Calculated properties

TaV2Si6 (C222, #21), +1.5% biaxial strain in the (001) plane | DFT-r2SCAN | largest Ta–ligand distance in the first coordination shell 2.748 angstrom | strain perpendicular to the (001) plane -0.482 %
Rb2SBr4 (I4/mmm) | DFT (LDA) | conduction-band effective mass 0.70 m0
ordered PbZnSe0.5Te1.5 (P-4m2, #115) | DFT-HSE06 | lowest photon energy hν with α ≥ 10 μm⁻¹ 1.859 eV | reflectance at 589 nm 29.54 % | refractive index n (λ = 589 nm) 3.301 | imaginary refractive index (589 nm) 0.490 | refractive index n (λ = 193 nm) 1.501 | imaginary refractive index (193 nm) 1.952
BaLa2PbO6 (R-3, #148) | B3PW91 | lowest photon energy hν with α ≥ 10 μm⁻¹ 4.791 eV | reflectance at 589 nm 11.12 % | refractive index n (λ = 589 nm) 2.001 | imaginary refractive index (589 nm) 0.000 | refractive index n (λ = 193 nm) 2.511 | imaginary refractive index (193 nm) 0.208
Mg4IrNiIn2 (P-6m2) | DFT-PBEsol | formation energy from the elements -0.22 eV per atom
Ni2Pd4Cu3Al3 (P3m1) | SevenNet-l3i5 (machine-learned potential) | formation energy from the elements -0.43 eV per atom
AgH4C2N3S2 (P2_1/c, #14) | GW (G0W0 from PBEsol) | theoretical band-gap energy 3.94 eV
PbAuF5 (P-1) | SevenNet-0 (machine-learned potential) (remark: doubtful: it relaxed to a cell whose proportions differ from the given one's by over 8%) | bulk modulus K 12 GPa
Bi2Ge3O9 (P6_3/m, #176), -3.6% biaxial strain in the (11-20) plane | PET-OMAD-S+D3(BJ) (machine-learned potential) | E_strain 15.55 meV per atom | direction-averaged in-plane stress σip (positive for tension) -5.176 GPa
ZrTi2Pt3Si3 (P3m1, #156), -2% biaxial strain in the (0001) plane | DFT-HSE06 | theoretical band-gap energy 1.72 eV
Al2GaP2As (I4mm, #107) | WC | electronic density of states near the Fermi level (within about 0.2 eV) 0.432 states/eV per atom
α-cristobalite germanium dioxide | DFT-HSE06 | theoretical band-gap energy 5.55 eV; vs experiment: GeO2 (rutile, P42/mnm): optical gap = 5.35 eV (direct-allowed transition)
Ti6W5Rh (Immm) | DFT (LDA) (remark: doubtful: it includes the strain energy of another functional's geometry) | formation energy from the elements -0.12 eV per atom
Mg2Ru3O8 (C2/m) | DFT-PBEsol (remark: doubtful) | electronic density of states near the Fermi level (within about 0.4 eV) 0.569 states/eV per atom | spin polarization near the Fermi level -27.82 % | maximum spin magnetic moment on a single atom 1.059 μB
Li3UO4 (Cmmm, #65) | DFT-HSE06 | magnetic moment per atom 0.12 μB/atom
Fe4Ni3Mn (Pmmm, #47) | PET-OMat-S (machine-learned potential) | formation energy from the elements 0.00 eV per atom
In5BP6 (C2/m, #12) | DFT-PBEsol | formation energy from the elements 0.15 eV per atom
ordered MgS0.25Se0.5Te0.25 (C2, #5) | mBJ | 50th-percentile optical transition energy 6.960 eV
PbB2F8 (P-3m1) | DFT-r2SCAN (remark: doubtful: it includes the strain energy of another functional's geometry) | formation energy from the elements -2.93 eV per atom
wurtzite tin carbide | DFT-PBEsol | relative total energy (R3m phase taken as zero) -2.03 meV per atom
W4PdGaS8 (F-43m) | DFT-PBEsol | lowest optical-branch frequency at the BZ center (negative for an imaginary mode) 90.97 cm-1
Y5O7 (C2/m, #12), +3% uniaxial strain along [010] | DFT-r2SCAN | electronic density of states near the Fermi level (within about 0.4 eV) 0.154 states/eV per atom | E_strain 9.239 meV per atom | uniaxial normal stress (compression negative) 7.142 GPa
C16H8F6O6S2 (P-1, #2), at 1 GPa | HSE06+D3 (remark: doubtful) | conduction-band effective mass 2.65 m0
InAlWO6 (P-31c, #163) | DFT-r2SCAN | conduction-band effective mass 1.03 m0
MnAl2PbO6 (R3, #146) | MACE-MPA-0 (machine-learned potential) (remark: not the ground state; without LO-TO splitting) | highest optical phonon frequency at Γ 636 cm-1
HgSc4As4Se (R3m, #160) | DFT-PBEsol | volume per atom 27.9 Å³ per atom
Li5IrO4 (C2/m, #12) | MACE-MPA-0 (machine-learned potential) | Voigt–Reuss–Hill shear modulus 38.05 GPa | Young's modulus (Voigt–Reuss–Hill average) 96.91 GPa | Poisson's ratio νH in the Hill approximation 0.274 | longitudinal sound speed in the polycrystalline material 5.164 km/s | polycrystalline shear wave velocity 2.883 km/s | Debye temperature ΘD from the average sound velocity 435.6 K
D024 TiPt3, +1% biaxial strain in the (10-10) plane | DFT-PBEsol | electronic density of states near the Fermi level (within about 0.4 eV) 0.552 states/eV per atom | E_strain 4.016 meV per atom | direction-averaged in-plane stress σip (positive for tension) 4.493 GPa
WVSi3C5 (P3m1) | PET-OMat-S (machine-learned potential) | lowest optical-branch frequency at the BZ center (negative for an imaginary mode) 71.82 cm-1
Ba4SrCdN2Bi2 (Cmmm, #65) | HSE12 | theoretical band-gap energy 0.54 eV
Sc4NiPt3Cu4Sn4 (P-43m, #215) | DFT-r2SCAN | volume per atom 16.7 Å³ per atom
La2NiGa10 (I4/mmm), +1% biaxial strain in the (100) plane | DFT-r2SCAN | c-axis lattice parameter 26.34 angstrom | density ρ 6.932 g/cm³ | average nearest-neighbor distance 2.614 angstrom | smallest first-neighbour distance of nickel 2.495 angstrom | largest Ni–ligand distance in the first coordination shell 2.528 angstrom | strain perpendicular to the (100) plane -1.107 %; vs experiment: unstrained La2NiGa10 (Ce2NiGa10 type, I4/mmm): a = 4.292, c = 26.41 Å